Relaxed structures from a DFT study of the etch step (*Cl)3(*O)(*OH)ZrCl → the surface without it + ZrCl4(g) (ZrCl4 leaving; once the site has reacted with 4 HCl) on bare monoclinic ZrO2(001)

They can include metastable forms, forms that only their symmetry keeps from distorting, and reference structures, such as a clean host or a free molecule. Many lattices were held, and may come from another functional. Learned potentials proposed many of the starting structures, and made any amorphous part.

A slab (4 Cl, 4 H, 64 O and 32 Zr atoms), relaxed in r2SCAN+rVV10 with the first 24 atoms held:
104
Lattice="10.2553 0 0 0 10.4642 0 0 0 27.5" pbc="T T F"
O 4.068 3.734 6
O 9.196 3.734 6
O 4.068 8.966 6
O 9.196 8.966 6
O 1.314 1.067 6.239
O 6.441 1.067 6.239
O 1.314 6.299 6.239
O 6.441 6.299 6.239
Zr 2.827 5.001 6.896
Zr 7.954 5.001 6.896
Zr 2.827 10.233 6.896
Zr 7.954 10.233 6.896
Zr 0.121 2.426 7.085
Zr 5.249 2.426 7.085
Zr 0.121 7.658 7.085
Zr 5.249 7.658 7.085
O 1.55 3.726 7.686
O 6.678 3.726 7.686
O 1.55 8.959 7.686
O 6.678 8.959 7.686
O 3.697 1.302 7.989
O 8.825 1.302 7.989
O 3.697 6.534 7.989
O 8.825 6.534 7.989
O 3.961 3.997 8.578
O 9.087 3.987 8.59
O 3.942 9.231 8.633
O 9.073 9.217 8.606
O 0.946 1.561 8.932
O 6.054 1.567 8.972
O 0.939 6.801 8.965
O 6.064 6.809 8.968
Zr 2.514 2.823 9.484
Zr 7.643 2.808 9.499
Zr 2.469 8.086 9.521
Zr 7.616 8.064 9.507
Zr 4.803 0.242 9.848
Zr 9.952 0.236 9.789
Zr 4.806 5.46 9.8
Zr 9.942 5.451 9.808
O 6.36 4.175 10.324
O 1.217 4.149 10.356
O 1.191 9.384 10.397
O 6.328 9.366 10.417
O 8.359 1.22 10.693
O 3.264 1.314 10.736
O 8.398 6.539 10.74
O 3.29 6.579 10.75
O 3.635 3.862 11.129
O 8.761 3.838 11.167
O 8.746 9.1 11.228
O 3.569 9.147 11.266
O 0.602 1.138 11.551
O 0.547 6.344 11.639
O 5.7 1.101 11.655
O 5.665 6.301 11.664
Zr 7.238 4.944 12.094
Zr 2.1 4.957 12.145
Zr 7.262 10.326 12.109
Zr 2.049 10.295 12.215
Zr 4.422 2.479 12.531
Zr 4.353 7.634 12.456
Zr 9.544 7.644 12.471
Zr 9.761 2.507 12.587
O 6.064 3.631 13.043
O 0.75 3.929 13.108
O 0.757 8.951 13.15
O 5.759 9.178 13.179
O 3.243 1.023 13.371
O 8.093 1.349 13.378
O 2.822 6.527 13.382
O 7.996 6.51 13.392
O 3.419 4.031 13.651
O 8.401 3.988 13.791
O 8.314 9.16 13.875
O 3.219 8.976 13.951
O 0.344 1.383 14.151
O 5.254 6.764 14.291
O 0.158 6.691 14.428
O 5.447 1.635 14.495
Zr 4.562 10.351 14.713
Zr 1.756 7.852 14.832
Zr 6.803 7.992 14.799
Zr 9.351 0.198 14.924
Zr 7.119 2.707 14.867
Zr 3.983 5.366 14.976
Zr 8.932 5.535 15.055
O 5.674 4.265 15.766
O 0.542 9.301 15.926
O 5.805 9.275 15.867
O 8.148 1.319 15.961
O 2.777 6.597 15.992
O 7.839 6.81 16.024
Cl 2.258 3.264 16.281
O 8.341 3.976 16.355
O 3.481 0.147 16.556
H 6.12 4.587 16.564
H 0.819 9.562 16.825
H 8.744 3.359 16.974
H 3.929 9.928 17.084
Zr 3.046 1.778 17.968
Cl 5.395 1.781 18.291
Cl 1.407 0.19 18.75
Cl 2.635 3.21 19.797

A slab (4 H, 64 O and 31 Zr atoms), relaxed in r2SCAN+rVV10 with the first 24 atoms held:
99
Lattice="10.2553 0 0 0 10.4642 0 0 0 27.5" pbc="T T F"
O 4.068 3.734 6
O 9.196 3.734 6
O 4.068 8.966 6
O 9.196 8.966 6
O 1.314 1.067 6.239
O 6.441 1.067 6.239
O 1.314 6.299 6.239
O 6.441 6.299 6.239
Zr 2.827 5.001 6.896
Zr 7.954 5.001 6.896
Zr 2.827 10.233 6.896
Zr 7.954 10.233 6.896
Zr 0.121 2.426 7.085
Zr 5.249 2.426 7.085
Zr 0.121 7.658 7.085
Zr 5.249 7.658 7.085
O 1.55 3.726 7.686
O 6.678 3.726 7.686
O 1.55 8.959 7.686
O 6.678 8.959 7.686
O 3.697 1.302 7.989
O 8.825 1.302 7.989
O 3.697 6.534 7.989
O 8.825 6.534 7.989
O 3.953 3.991 8.593
O 9.088 3.99 8.592
O 3.956 9.231 8.593
O 9.077 9.221 8.609
O 0.933 1.57 8.962
O 6.055 1.566 8.969
O 0.946 6.787 8.955
O 6.065 6.803 8.962
Zr 2.503 2.826 9.503
Zr 7.646 2.8 9.497
Zr 2.489 8.074 9.485
Zr 7.626 8.055 9.507
Zr 4.801 0.237 9.834
Zr 9.945 0.231 9.815
Zr 4.822 5.446 9.797
Zr 9.943 5.453 9.812
O 6.353 4.146 10.339
O 1.201 4.134 10.395
O 1.196 9.371 10.379
O 6.335 9.367 10.411
O 8.335 1.208 10.687
O 3.241 1.295 10.732
O 8.401 6.523 10.723
O 3.304 6.567 10.728
O 3.617 9.138 11.15
O 8.752 3.825 11.173
O 3.615 3.851 11.184
O 8.755 9.101 11.223
O 0.567 1.113 11.641
O 5.699 6.29 11.632
O 0.574 6.376 11.631
O 5.669 1.101 11.669
Zr 7.244 4.942 12.091
Zr 7.26 10.336 12.097
Zr 2.079 4.96 12.181
Zr 2.108 10.264 12.151
Zr 4.372 7.63 12.377
Zr 9.611 7.695 12.487
Zr 4.387 2.462 12.583
Zr 9.753 2.54 12.642
O 5.988 3.671 13.083
O 0.655 4.047 13.171
O 0.785 9.005 13.16
O 5.757 9.187 13.166
O 3.196 1.004 13.395
O 8.045 1.373 13.385
O 2.88 6.511 13.353
O 8.061 6.527 13.361
O 3.232 8.953 13.688
O 3.315 3.964 13.757
O 8.337 4.001 13.777
O 8.319 9.195 13.852
O 5.299 6.789 14.235
O 0.22 1.569 14.324
O 0.207 6.808 14.486
O 5.376 1.6 14.558
Zr 4.532 10.236 14.684
Zr 6.858 7.985 14.766
Zr 7.025 2.748 14.867
Zr 4.009 5.408 14.904
Zr 1.843 7.999 14.881
Zr 9.24 0.281 14.951
Zr 9.009 5.542 14.996
O 5.639 4.278 15.823
O 5.887 9.303 15.832
O 0.404 9.369 15.915
O 8.014 1.367 16.006
O 2.784 6.547 15.954
O 7.855 6.76 15.982
O 3.067 9.544 16.13
O 8.37 4.008 16.328
H 6.175 4.706 16.508
H 1.022 9.834 16.501
H 8.795 3.284 16.801
H 3.51 9.178 16.905
